First-principles data

Zr₄SnC₂Se [P6̄m2], biaxially strained by -0.75% in the (0001) plane; r2SCAN; strain perpendicular to the (0001) plane 0.503 %
Sb₈Se₉ [R3̄m], biaxially strained by +2% in the (0001) plane; r2SCAN+D3(BJ); strain perpendicular to the (0001) plane -2.623 %
U₂Co₃Si [P6₃/mmc], biaxially strained by +2.4% in the (0001) plane; PBEsol; strain perpendicular to the (0001) plane -1.711 %
Mg₃Hg₂SeTe₄ [R3m], biaxially strained by -1% in the (0001) plane; HSE06; strain perpendicular to the (0001) plane 0.788 %
MgMnRu₂ [R3̄m], biaxially strained by +1.5% in the (0001) plane; PBEsol; strain perpendicular to the (0001) plane -0.943 %
RbLiMoO₄ [P31c], biaxially strained by +0.5% in the (0001) plane; HSE06; strain perpendicular to the (0001) plane -0.251 %
Zr₅Se₈Te₂ [P3m1], biaxially strained by -3% in the (0001) plane; r2SCAN+rVV10; strain perpendicular to the (0001) plane 1.544 %
La₃Ga₅SnO₁₄ [P321], biaxially strained by -2% in the (0001) plane; HSE06; strain perpendicular to the (0001) plane 1.502 %
Cs₂MnF₆ [P3̄m1], biaxially strained by +1% in the (0001) plane; PBEsol; strain perpendicular to the (0001) plane -0.910 %
Hg5Se4Te [R3m], -1.5% biaxial strain in the (0001) plane; r2SCAN; strain perpendicular to the (0001) plane 1.388 %
CdZnSe2 [P3m1], -2.4% biaxial strain in the (0001) plane; PBEsol; strain perpendicular to the (0001) plane 1.804 %
Zr5Ge3 [P63/mcm], +1% biaxial strain in the (0001) plane; r2SCAN; strain perpendicular to the (0001) plane -0.420 %
Ta2VFe3 [R-3m], +1.5% biaxial strain in the (0001) plane; PBEsol; strain perpendicular to the (0001) plane -1.393 %
Zr₂NiSbP [P6₃/mmc], biaxially strained by +3.6% in the (0001) plane; r2SCAN; strain perpendicular to the (0001) plane -4.558 %
Ca2Al2Te5 [P-3m1], -1.6% biaxial strain in the (0001) plane; HSE06+D3; strain perpendicular to the (0001) plane 1.055 %
rhombohedral Cr₂Se₃ [R3̄], biaxially strained by -1% in the (0001) plane; PBEsol; strain perpendicular to the (0001) plane 0.878 %
Ge₂Ga₂S₅ [P3̄m1], biaxially strained by -1.2% in the (0001) plane; r2SCAN+rVV10; strain perpendicular to the (0001) plane 0.967 %
Hf₂TaS₅Te [P3m1], biaxially strained by +1.6% in the (0001) plane; r2SCAN+D3(BJ); strain perpendicular to the (0001) plane -0.840 %
Cs₂MoI₃Br₃ [P3̄m1], biaxially strained by +1% in the (0001) plane; r2SCAN; strain perpendicular to the (0001) plane -0.366 %
GaAl₆Sb₄As₃ [R3m], biaxially strained by +3% in the (0001) plane; HSE06; strain perpendicular to the (0001) plane -1.240 %
HfNiGa [P-62m], +3% biaxial strain in the (0001) plane; r2SCAN; strain perpendicular to the (0001) plane -3.033 %
TiPt₂S₃Se₃ [P3m1], biaxially strained by +0.8% in the (0001) plane; HSE06+D3; strain perpendicular to the (0001) plane -1.097 %
NaBrF2 [R-3m], -1.2% biaxial strain in the (0001) plane; HSE06; strain perpendicular to the (0001) plane 0.663 %
Mg₃Nb₆O₁₁ [P3̄m1], biaxially strained by -0.75% in the (0001) plane; HSE06; strain perpendicular to the (0001) plane 0.547 %